Simulation summary

crystal, space group, functional, net magnetization [μB per atom]
tetragonal Pt7Cu2Zn11, No. 123, r²SCAN, 0.00
triclinic K4ZnO3, No. 2, r²SCAN, 0.00
cubic Sc6Pd16Si7, No. 225, r²SCAN, 0.00
monoclinic Mg31BeSe31S, No. 8, HSEsol, 0.00